First-principles data

Calculations on a neutral B interstitial (B_i) in Mg-Sc-Zn compound Mg2ScZn9 [C2/m] (36-site supercell) with HSE yield a density of states within about 0.4 eV of the Fermi level of 0.270 states/eV per atom. Calculations on a Zn atom occupying an Au lattice site (Zn_Au) (site 1 of 3) in lanthanum gold aluminum silicide La2Au4Al3Si [P-4m2] (1 out of 16) with r²SCAN yield a density of states within about 0.4 eV of the Fermi level of 0.443 states/eV per atom. Calculations on the Au-Cu-Ni compound Au5Cu3Ni [Fmm2] with EAM (force field) yield a shear modulus (Hill average) of 34.30 GPa, a Young's modulus (Hill average) of 95.22 GPa, a highest zone-centre vibration of the computed cell of 173.6 cm⁻¹, an energy of mixing from Au5Cu4 and Au5Ni4 in the I4/mmm structure of 0.715 meV/atom, a Poisson's ratio (Hill average) of 0.388 and a longitudinal speed of sound in a polycrystal of 3.486 km/s. Calculations on the (0 1 0) facet of barium magnesium silicide BaMgSi [Pnma] (thickness t = 9.5 Å) with r²SCAN yield an electron affinity of 2.5 eV. With GGA-PBEsol, we obtain for a neutral Ar interstitial (Ar_i) in Y6P5As [C2/m] (36-site supercell) a density of states within about 0.4 eV of the Fermi level of 0.122 states/eV per atom. With GGA-PBEsol, we obtain for the Ta-Ru compound Ta5Ru7 [P-3m1] a calculated band gap of 0.0 eV. Calculations on a neutral Os vacancy (V_Os) (12-fold site) in hexagonal Laves phase YbOs2 (36-site supercell) with r²SCAN (remark: doubtful) yield a density of states within about 0.4 eV of the Fermi level of 3.024 states/eV per atom. With GGA-PBEsol, we obtain for a neutral C vacancy (V_C) in titanium tin carbide Ti3SnC [Cmcm] (30-site supercell) a density of states within about 0.4 eV of the Fermi level of 0.793 states/eV per atom. Calculations on Cs2NiPdC4N4Br2 [I4/mmm] with optPBE-vdW yield a net moment of 0.1 μB/atom. Calculations on Li2PbMnCl6 [R-3] with GGA-PBEsol yield a bulk modulus of 29 GPa. Calculations on an Al atom occupying a Ge lattice site (Al_Ge) (site 2 of 2) in palladium germanide Pd2Ge [P31m] (1 out of 9) with PET-MAD-S 1.6 (machine-learned potential) yield a substitution energy of -0.8 eV. With r²SCAN, we obtain for a (1 0 0)-oriented In2GaTe2Se surface [Imm2] (thickness t = 6.3 Å) a surface energy of 0.4 J/m2.